First-principles data

BN (F$\bar{4}$3m), S-C pair (S$_\text{N}$–C$_\text{B}$), charge +1, spin 1/2, about C3v symmetry, nucleus: C with 3 N at 1.46 Å and 1 S at 1.99 Å, part of the defect and with the most spin / HSE06 / isotropic ¹³C hyperfine coupling a 115 MHz / axial ¹³C hyperfine coupling b (A∥ = a + 2b) 65.8 MHz / net spin on the atom (in its Voronoi cell) 0.489 electrons / net s spin on the atom (in its PAW sphere) 0.027 electrons / net p spin on the atom (in its PAW sphere) 0.338 electrons
a-InGaO (In:Ga = 3:1), O atom (bonded to 3 In; 2.56 Å from the defect) at an O vacancy (charge +2; the missing O was bonded to 4 In; nearest metals In at 2.2 Å, In at 2.4 Å, In at 2.7 Å, In at 2.7 Å and In at 3.3 Å) / r2SCAN (remark: such values missed their lab check; a learned potential made the glass; includes a lasting rearrangement of the glass) / quadrupole coupling C_Q of ¹⁷O 5.23 MHz / field-gradient asymmetry η 0.03
SiH$_2$CH$_3$ adsorbed on the CH$_3$-precovered (6.8 nm⁻²), Co/Si-terminated CoSi(100) surface, in-plane cell area 1.17 nm² / optB88-vdW//rev-vdW-DF2 (remark: the same calculation in rev-vdW-DF2 missed its lab check on clean surfaces; the layer rearranges into a higher form than its reference, and a lower one may exist) / formation energy (against CH4(g), SiH4(g) and H2(g)) -0.14 eV / change in adsorption energy from the clean surface (positive if weaker) 0.72 eV
HfF4(-111), reaction HfCl2* + F* + HCl(g) → HfCl3* + HF(g) at a top Hf atom (originally bonded to 6 F), 1.78 nm² cell / r²SCAN+rVV10 (remark: not checked against measurements; a state may be metastable) / reaction energy of the ligand's uptake 0.53 eV
rock-salt MgO, N-N pair (N$_\text{O}$–N$_\text{O}$), charge +3, C2v symmetry, atom: the other of the defect's two N, with 1 N and 4 Mg as neighbours / r2SCAN / single-atom (Einstein) wavenumber (stiffest axis, with all other atoms held) 1290 cm-1 / single-atom (Einstein) wavenumber (middle axis, with all other atoms held) 617 cm-1 / single-atom (Einstein) wavenumber (softest axis, with all other atoms held) 345 cm-1
zinc-blende GaAs (F-43m), Ga on As's site next to Zn on Ga's site, in its lowest form at each charge / DD-r²SCAN (remark: the spin is unsure) / relaxation volume (charge +1, Fermi level at the valence band top) 8.4 Å³ / relaxation volume (charge +1, Fermi level at the conduction band bottom) 26.6 Å³ / slope of the formation energy with tensile biaxial strain in the (001) plane (charge +1, Fermi level at the valence band top) -45 meV/% / slope of the formation energy with tensile strain under uniaxial stress along [110] (charge +1, Fermi level at the valence band top, minimum over orientations) -39 meV/% / slope of the formation energy with tensile strain under uniaxial stress along [110] (charge +1, Fermi level at the valence band top, maximum over orientations) -5 meV/%
rock-salt CaO with 1 Sr for Ca in 16 formula units, stress-free, space group Im-3m, pseudocubic axes a ≤ b ≤ c / LDA (remark: not checked against measurements) / lattice constant a 4.731 Å / lattice constant b 4.731 Å / lattice constant c 4.731 Å / volume per formula unit 26.48 Å³
a-InGaO (In:Ga = 1:2), H atom (neighbours Ga at 1.59 Å (which has 3 O), Ga at 2.03 Å (4 O); nearest O at 2.39 and 2.66 Å) at an O vacancy holding one H (charge +1; as H on metal; the missing O was bonded to 3 Ga; nearest metals Ga at 1.9 Å, Ga at 1.9 Å, Ga at 2.6 Å, In at 3.2 Å and Ga at 3.3 Å) / HSE06 on r²SCAN geometries (remark: such values missed their lab check, which had only other elements; a learned potential made the glass) / quadrupole coupling C_Q of ²H 0.083 MHz / field-gradient asymmetry η 0.12
α-AlF3(11-20), ligand transfer F* + SiHCl(CH3)2 → Cl* + SiHF(CH3)2, which hands Cl to a top Al atom (originally bonded to 5 F), 1.39 nm² cell / ωB97M-V//r²SCAN+rVV10 (remark: not checked against measurements; the ligand ends on another atom) / reaction energy (from the separated reactants to the separated products) -0.14 eV / desorption energy of the gaseous product 0.61 eV
cubic diamond (C), H-Mg pair (H$_\text{i}$–Mg$_\text{C}$), charge -1, Cs symmetry, local vibrational mode: the 3rd highest of 4, mostly of atoms other than the defect's H and Mg / r2SCAN (remark: may depend on the cell's size and k-points) / isotope shift of the harmonic wavenumber (²⁶Mg in place of ²⁴Mg at the defect's Mg) -4.9 cm-1
adsorbed CHOH on chd-precovered (1.2 nm⁻²) Ru(10$\bar{1}$5), 1.69 nm² cell, chd: 1,3-cyclohexadiene / rev-vdW-DF2 / shortest bond from adsorbate C to surface Ru 2.05 Å / C-H bond length within the adsorbate 1.11 Å / C-O bond length within the adsorbate 1.39 Å / O-H bond length within the adsorbate 0.99 Å
tetragonal GeO$_2$, substitutional Ni impurity at the Ge site (Ni$_\text{Ge}$), charge -2, spin 1, about D2h symmetry, nucleus: Ni with 6 O at 1.99 to 2.01 Å, part of the defect and with the most spin / HSE06 (remark: transition-metal guests' couplings missed their lab check; much of the isotropic part may be the PAW potential's error; the orbital term is left out, and may be large) / isotropic ⁶¹Ni hyperfine coupling a 72.7 MHz
beta-Ga$_2$O$_3$, substitutional vanadium impurity at the Ga site, charge +1, spin 1/2, on the Ga site with 6 O at a mean 2.00 Å, about Cs symmetry, nucleus: Ga with 6 O at 1.92 to 2.15 Å, 3.15 Å from the atom with the most spin, mean of 2 alike / HSE06 (remark: the isotropic part lacks core polarization) / isotropic ⁶⁹Ga hyperfine coupling a 5.38 MHz / axial ⁶⁹Ga hyperfine coupling b (A∥ = a + 2b) 0.59 MHz
clean Re(0001) single-crystal surface, ordered monolayer of the amine C4H11N (R-NH2 → RNH2*, R = butyl), 5.08 molecules/nm², 1 per cell / optB88-vdW on rev-vdW-DF2 geometries (remark: this kind of calculation missed its lab check; such changes were mostly too negative; noisy by about 0.05 eV) / change in work function on coating -3.05 eV
hydroxylated wz-ZnO(0001) (5.6 μ-OH nm⁻²), Si atom (in Cl5Si2; bonded to 3 Cl and Si) of reacted Si2Cl6 (split into Cl5Si2 (on O) and Cl (on Zn)), θ = 0.92 nm⁻² / r²SCAN ΔSCF on r²SCAN+rVV10 geometries (remark: not checked against measurements; the slab has an unscreened polarization field; other products may be lower) / core-level Si 2p3/2 binding-energy shift (relative to Si bonded to 3 Cl and Si in gaseous Si2Cl6) -2.67 eV / initial-state part of the Si 2p3/2 shift (relative to Si bonded to 3 Cl and Si in gaseous Si2Cl6) -1.64 eV / final-state (screening) part of the Si 2p3/2 shift (relative to Si bonded to 3 Cl and Si in gaseous Si2Cl6) -1.03 eV
Al(N(CH$_3$)$_2$)2* + ZrF$_4$* → Al(N(CH$_3$)$_2$)2F* + ZrF$_3$* on Al-terminated D0_23 ZrAl$_3$(110) / harmonic transition-state theory on optB88-vdW//rev-vdW-DF2 (remark: the same calculation in rev-vdW-DF2 missed its lab check on barriers) / log10 of the forward rate constant in s⁻¹ (200 °C, per site at unit coverages) 4.3 / log10 of the forward rate constant in s⁻¹ (300 °C, per site at unit coverages) 5.8 / log10 of the forward rate constant in s⁻¹ (400 °C, per site at unit coverages) 6.9 / log10 of the backward rate constant in s⁻¹ (300 °C, per site at unit coverages) 9.1
SiH$_3$N(CH$_3$)$_2$* → SiH$_2$N(CH$_3$)$_2$* + H* step on Ni/Si-terminated NiSi(111) carrying 0.6 preadsorbed 1,4-diisopropyl-1,4-diazabutadiene (iPr-dad) ligands per nm², 1.54 nm² cell, iPr-dad: 1,4-diisopropyl-1,4-diazabutadiene / optB88-vdW//rev-vdW-DF2 (remark: the same calculation in rev-vdW-DF2 missed its lab check on clean surfaces' barriers; the clean surface's value is doubtful; the clean surface's cell may differ in width; it binds differently on the clean surface) / energy of the transition state less that on the clean surface, both relative to the gas -0.01 eV
NTa (P$\bar{6}$2m), vacancy-assisted Bi migration, replacing tantalum, with a tantalum-site vacancy as its partner / optB86b-vdW on r²SCAN geometries (remark: the same calculation in r2SCAN missed its lab check; may not be converged with the cell's size) / activation energy of diffusion at a fixed vacancy concentration 4.65 eV
a-GaZnO (Ga:Zn = 1:5), O atom (bonded to 1 Ga and 2 Zn; 2.67 Å from the defect) at an O vacancy (charge 0; the missing O was bonded to 2 Ga and 1 Zn; nearest metals Ga at 1.3 Å, Ga at 1.5 Å, Zn at 2.6 Å, Zn at 3.1 Å and Zn at 3.1 Å) / r2SCAN (remark: such values missed their lab check; a learned potential made the glass) / quadrupole coupling C_Q of ¹⁷O 2.36 MHz / field-gradient asymmetry η 0.50
Sb substituted at the Ti position in non-crystalline Ti$_{47}$N$_{33}$O$_{20}$, site average / RPBE on r²SCAN geometries (remark: not checked against measurements; a learned potential made the glass; some hops differ from the host atom's; only 1 site gave a value; sites were chosen for an easy hop of the host's atom) / activation energy of the vacancy hop relative to Ti's own (barrier difference less binding) -1.48 eV
amorphous In-Ga oxide (In:Ga = 1:5), Ga atom (bonded to 5 O; 3.22 Å from the defect) at interstitial H (charge -1; as a hydroxyl; nearest metals Ga at 2.6 Å, In at 2.7 Å, Ga at 2.8 Å, Ga at 3.1 Å and Ga at 3.2 Å) / LAK on r²SCAN geometries (remark: such values missed their lab check; a learned potential made the glass; metals trap two of the electrons, and in HSE06 such forms are almost never as stable as charge +1; includes a lasting rearrangement of the glass) / quadrupole coupling C_Q of ⁷¹Ga 14.6 MHz
NF$_3$ on the chlorinated rutile TiO$_2$(110) surface carrying 2.6 terminal and 2.6 bridging Cl atoms per nm², 0.87 intact molecules per nm² / r²SCAN+rVV10 (remark: not checked against measurements; depends on the slab's thickness) / adsorption energy (negative if bound) -0.50 eV
hydroxylated m-ZrO$_2$($\bar{1}$11) at a bridging OH coverage of 4.5 nm⁻², F atom (in CF; bonded to C) of reacted CF2 (split into CHFO (with OH from the slab, on Zr) and F (on Zr)), θ = 0.75 nm⁻² / r²SCAN ΔSCF on r²SCAN+rVV10 geometries (remark: not checked against measurements; other products may be lower) / initial-state part of the F 1s shift (relative to F bonded to C in gaseous CF2) 0.01 eV
reaction intermediate along the gas-phase insertion pathway from RuCl₂(CO)₃ and SiF₂ to Ru(SiClF₂)Cl(CO)₃, spin singlet, original and newly formed bonds coexisting / PW6B95-D3(BJ)//ωB97X-D3(BJ) (remark: not checked against measurements) / enthalpy at 298 K relative to the separated reactants -222.4 kJ/mol